WC predicts that Pb2Hg2ZnS5 (#119) has a formation energy from the elements of -0.34 eV atom⁻¹.
r2SCAN+SOC gives BaBiAs (P21/m) a formation energy from the elements of -0.91 eV atom⁻¹.
DFT (r2SCAN) predicts that ScTi5 (#189) has a formation energy from the elements of 0.03 eV atom⁻¹.
r2SCAN+D3(BJ) gives Ga3AlP4 (Pmm2) (remark: doubtful: it includes the strain energy of another functional's geometry) a formation energy from the elements of -0.57 eV atom⁻¹.
DFT-PBEsol gives CsMgAuSeS (#12) a formation energy from the elements of -1.01 eV atom⁻¹.
DFT (r2SCAN) predicts that Ti3SbGa2N2 (#156) has a formation energy from the elements of -0.86 eV atom⁻¹.
PET-OMAD-S (machine-learned potential) predicts that Y3Zr2TiN6 (#12) has a formation energy from the elements of -1.91 eV atom⁻¹.
DFT (r2SCAN) gives LaCuAl (P-62m) a formation energy from the elements of -0.39 eV atom⁻¹.
DFT (r2SCAN) gives HfTiFe4 (#216) (remark: doubtful) a formation energy from the elements of -0.24 eV atom⁻¹.
hybrid DFT (HSE06) predicts that Zr2B (#166) has a formation energy from the elements of -0.53 eV atom⁻¹.
DFT (r2SCAN) predicts that Y3InO (#221) has a formation energy from the elements of -1.61 eV atom⁻¹.
OFR2 gives ZrAuCu4 (#216) a formation energy from the elements of -0.29 eV atom⁻¹.
DFT (r2SCAN) gives CsNaIn2Si2 (#99) a formation energy from the elements of -0.01 eV atom⁻¹.
DFT-PBEsol gives IrCuZnSn (I-4m2) a formation energy from the elements of -0.09 eV atom⁻¹.
r2SCAN+rVV10 gives CuAuIn2S4 (#82) (remark: doubtful: it includes the strain energy of another functional's geometry) a formation energy from the elements of -0.55 eV atom⁻¹.
PBEsol+D3 gives AlSiCN (#156) (remark: doubtful: it includes the strain energy of another functional's geometry) a formation energy from the elements of -0.95 eV atom⁻¹.
DFT (r2SCAN) predicts that CaMg6Y (#187) has a formation energy from the elements of -0.07 eV atom⁻¹.
DFT (r2SCAN) predicts that MgZnGeS4 (#82) has a formation energy from the elements of -0.92 eV atom⁻¹.
r2SCAN+SOC gives TaAgGe2 (P4/nmm) a formation energy from the elements of 0.00 eV atom⁻¹.
DFT (LDA) gives BaAg2Br8 (#97) (remark: doubtful: it includes the strain energy of another functional's geometry) a formation energy from the elements of -0.96 eV atom⁻¹.
mBEEF predicts that NaBa2AgBr6 (R3) (remark: doubtful: it includes the strain energy of another functional's geometry) has a formation energy from the elements of -1.99 eV atom⁻¹.
AM05 gives Sr2CaLaIr (#123) a formation energy from the elements of -0.14 eV atom⁻¹.
DFT (r2SCAN) gives damiaoite (PtIn2) a formation energy from the elements of -0.61 eV atom⁻¹.
r2SCAN+SOC gives TiVC (#31) a formation energy from the elements of -0.68 eV atom⁻¹.
r2SCAN+rVV10 gives MnPd5 (#65) a formation energy from the elements of -0.28 eV atom⁻¹.
PBEsol+SOC predicts that AuGaS2 (I-42d) has a formation energy from the elements of -0.37 eV atom⁻¹.
RPA@r2SCAN predicts that ZnAu3 (#221) has a formation energy from the elements of -0.17 eV atom⁻¹.
optB88-vdW gives pyrochlore lutetium hafnate (remark: doubtful: it includes the strain energy of another functional's geometry) a formation energy from the elements of -3.84 eV atom⁻¹.
DFT (r2SCAN) predicts that Ca4NBiTe (Cmcm) has a formation energy from the elements of -1.39 eV atom⁻¹.
hybrid DFT (HSE06) gives Ba2MgSeO6 (Fm-3m) a formation energy from the elements of -2.06 eV atom⁻¹.
MS-PBEl gives Si3CO8 (#5) (remark: doubtful: it includes the strain energy of another functional's geometry) a formation energy from the elements of -2.20 eV atom⁻¹.
DFT-PBEsol predicts that AgZn2GaS4 (#121) has a formation energy from the elements of -0.66 eV atom⁻¹.